Task: estimate the r²SCAN result for TiPdSi₄ (Amm2, No. 38).
Answer: density of states N(E) averaged over approximately EF ± 0.2 eV 0.553 states/eV per atom